DFT results

crystal  space group  method  volume [Å³/atom]
Ti<sub>2</sub>PtAl  #123  GGA-PBEsol  15.6
ordered Hf<sub>0.5</sub>Ti<sub>0.5</sub>N  #187  PET-OMAD-S (machine-learned potential)  10.3